- Ar at the Σ7 symmetric tilt grain boundary with [0001] tilt axis and (213̄0) boundary plane in hcp Ru, solute on the Ru site 1.1 Å away from the interface plane, boundary area of 0.61 nm² per solute atom: DFT (r2SCAN) (remark: this method missed its lab check) E_seg vs. substitutional solute in bulk Ru (E_seg < 0: segregation favored) -2.52 eV